{"formula": "Ge(100)-(2×1), with one H on each dimer atom", "case": "etch step (*Ge)2GeH2 → the surface without it + GeH2(g) (GeH2 leaving; once the site has reacted with 1 H2), 1.28 nm² cell", "xc": "r2SCAN+rVV10", "change in the cell's outward dipole (after the step, with any gaseous product gone, from the surface before the step) [e Å]": -0.06}
{"formula": "a-InZnO (In:Zn = 5:1)", "case": "O atom (bonded to 3 In and 1 Zn; 3.47 Å from the defect) at an O vacancy (charge 0; the missing O was bonded to 2 In and 1 Zn; nearest metals Zn at 1.7 Å, In at 2.1 Å, In at 2.5 Å, Zn at 2.7 Å and In at 3.0 Å)", "xc": "HSE06 on r2SCAN geometries", "remark": "such values missed their lab check; a learned potential made the glass; it may ionize in a larger cell", "quadrupole coupling C_Q of ¹⁷O [MHz]": 3.50}
{"formula": "amorphous mixed oxide of indium, gallium and zinc in the atomic proportions 1:3:6", "case": "O atom (bonded to 1 In, 1 Ga and 1 Zn; to 1 In, 1 Ga and 2 Zn without the defect; 3.40 Å from the defect) at an O vacancy (charge +2; the missing O was bonded to 3 In and 1 Zn; nearest metals Zn at 2.4 Å, In at 2.4 Å, In at 2.5 Å, In at 2.7 Å and In at 2.9 Å)", "xc": "LAK on r2SCAN geometries", "remark": "such values missed their lab check; a learned potential made the glass; includes a lasting rearrangement of the glass", "quadrupole coupling C_Q of ¹⁷O [MHz]": 4.59}
{"formula": "β-gallium oxide", "case": "molybdenum-for-gallium substitution, charge 0, spin 3/2, on the Ga site with 6 O at a mean 2.00 Å, about Cs symmetry, nucleus: Ga with 4 O at 1.82 to 1.86 Å, 3.37 Å from the atom with the most spin, mean of 2 alike", "xc": "HSE", "remark": "the isotropic part lacks core polarization", "principal ⁶⁹Ga hyperfine value (smallest in size) [MHz]": 20.1, "principal ⁶⁹Ga hyperfine value (middle in size) [MHz]": 20.1, "principal ⁶⁹Ga hyperfine value (largest in size) [MHz]": 22.8}
{"formula": "O-site N near the a-HfO2/a-InGaZn4O7 interface", "case": "0.8 Å into the amorphous InGaZn4O7 from interface 2, at a site bonded to 1 Hf + 1 In + 2 Zn, Fermi level at the VBM of amorphous InGaZn4O7, against N2 molecules and O2 molecules", "xc": "HISS", "remark": "one site in one model; includes a wider rearrangement of the stack; not checked against measurements", "formation energy (charge +5) [eV]": -7.84, "formation energy (charge +1) [eV]": 2.11}
{"formula": "Al3Hf", "sg": "I4/mmm", "case": "freestanding 0.47-nm-thick (112)-oriented thin film, Al3Ti-type (D0₂₂), 2 atomic layers, at 300 K, current direction [1-10]", "xc": "PBEsol on rescaled r2SCAN geometries", "remark": "not checked against measurements", "ballistic conductance per width (Fermi level shifted by -0.2 eV) [G₀/nm]": 3.54, "ballistic conductance per width (Fermi level shifted by -0.1 eV) [G₀/nm]": 2.83, "ballistic conductance per width (Fermi level shifted by +0.1 eV) [G₀/nm]": 2.47, "ballistic conductance per width (Fermi level shifted by +0.2 eV) [G₀/nm]": 2.58}
{"formula": "magnesium on the gallium site near the Al2O3/GaN(0001) interface", "case": "Ga-face GaN(0001)/Al2O3, interface no. 1, 3.5 Å on the GaN side", "xc": "TASK", "remark": "one site in one model; one charge is only metastable; the same calculation in HSE06 missed its lab check", "transition level above valence band of GaN (0/-1) [eV]": -0.16}
{"formula": "Mo at the coincidence interface of Ir(111) with Ti-terminated TiN(111)", "case": "one solute atom per 1.02 nm², matched at 16:13 surface cells, rotated by 13.9°, TiN strained by 0.8% and 0.8%", "xc": "r²SCAN", "remark": "not checked against measurements; an idealized interface, with no sites tried inside the TiN; the conductor would break within itself first", "free-surface segregation energy from a substitutional site in bulk Ir (negative if bound) (solute on the TiN fracture surface) [eV]": 3.25}
{"formula": "vapor-phase conversion of GeCl4 and In(CH3)3 into GeCl3CH3 and In(CH3)2Cl by exchange of ligands", "xc": "ωB97X-D3(BJ)", "activation entropy at 298 K and 1 bar (from separated reactants, singlet path) [J/(mol K)]": -189.8, "zero-point contribution to the activation enthalpy (from separated reactants, singlet path) [kJ/mol]": 7.6}
{"formula": "(-111) surface of monoclinic ZrO2, hydroxylated with 4.5 bridging OH per nm²", "case": "reaction O-H* + AlEt3 → O-AlEt2* + C2H6 (first ligand exchange), 1.33 nm² surface cell", "xc": "transition-state theory on r2SCAN+rVV10", "remark": "this method missed its lab check on barriers", "log10 of the rate constant of crossing the barrier in s⁻¹ (from the adsorbed state, 100 °C)": 6.1, "log10 of the rate constant of crossing the barrier in s⁻¹ (from the adsorbed state, 200 °C)": 7.4, "log10 of the rate constant of crossing the barrier in s⁻¹ (from the adsorbed state, 300 °C)": 8.2, "log10 of the rate constant of crossing the barrier in s⁻¹ (from the adsorbed state, 400 °C)": 8.8}
{"formula": "Ta2Si", "sg": "I4/mcm", "case": "free-standing 0.72 nm thick (100) film, 7 atomic layers, both faces Si-terminated, 300 K, current along [001]", "xc": "PBEsol on rescaled r2SCAN geometries", "remark": "not checked against measurements", "ballistic conductance per width (Fermi level shifted by -0.2 eV) [G₀/nm]": 7.15, "ballistic conductance per width (Fermi level shifted by -0.1 eV) [G₀/nm]": 8.29, "ballistic conductance per width (Fermi level shifted by +0.1 eV) [G₀/nm]": 6.53, "ballistic conductance per width (Fermi level shifted by +0.2 eV) [G₀/nm]": 5.19}
{"formula": "SiO2/Si(111) interface", "case": "O atom (bonded to 2 Si at 1.62 to 1.64 Å with an angle of 153°; 1.9 Å from the defect's centre; 1.0 Å into the amorphous SiO2 from the interface) at a Si vacancy (charge -1; spin moment 1 μB; 0.9 Å into the Si from the interface) in a stack", "xc": "HSE06 ΔSCF", "remark": "atoms' shifts narrowly missed their lab check; one small model of the interface; the mean of any spin-split line; the carrier is trapped on other atoms nearby", "core-level O 1s binding-energy shift (relative to the same atom without the defect) [eV]": -0.24}
{"formula": "a-InZnO (In:Zn = 1:3)", "case": "O atom (bonded to 1 In and 3 Zn; 3.70 Å from the defect) at an O vacancy holding two H (charge 0; as two H on metals; the missing O was bonded to 4 Zn; nearest metals Zn at 1.7 Å, Zn at 2.0 Å, Zn at 2.5 Å, Zn at 3.1 Å and Zn at 3.4 Å)", "xc": "HSE06 on r2SCAN geometries", "remark": "such values missed their lab check; a learned potential made the glass; includes a lasting rearrangement of the glass", "quadrupole coupling C_Q of ¹⁷O [MHz]": 1.76}
{"formula": "CH2CH2I adsorbed on the MeCp-precovered Ru(0001) surface (1.9 MeCp/nm²)", "case": "1.59 nm² surface supercell", "xc": "r2SCAN+rVV10//rev-vdW-DF2", "remark": "the same calculation in rev-vdW-DF2 missed its lab check on clean surfaces; an adsorbed state may be short-lived", "formation energy (against CH4(g), HI(g) and H2(g)) [eV]": 0.79}
{"formula": "alpha-alumina", "sg": "R-3c", "case": "pair made of a carbon-for-aluminum substitution and a silicon-for-aluminum substitution, charge -1, spin 1/2, about C1 symmetry, nucleus: Al with 6 O at 1.83 to 2.10 Å, 3.13 Å from the atom with the most spin", "xc": "HSE", "quadrupole coupling eQVzz/h of ²⁷Al [MHz]": 5.04, "field-gradient asymmetry η": 0.40, "net spin on the atom (in its Voronoi cell) [electrons]": 0.005, "net s spin on the atom (in its PAW sphere) [electrons]": 0.001, "net p spin on the atom (in its PAW sphere) [electrons]": 0.002, "net d spin on the atom (in its PAW sphere) [electrons]": 0.001}
{"formula": "rocksalt magnesium oxide", "case": "gold-for-magnesium substitution, overall spin moment 2 μB when the defect charge is +1, 1 μB when it is 0", "xc": "HSE", "remark": "the spin is unsure", "mass-weighted displacement ΔQ between the charge states (+1/0) [amu^½ Å]": 1.53, "largest displacement of an atom between the charge states (+1/0) [Å]": 0.20}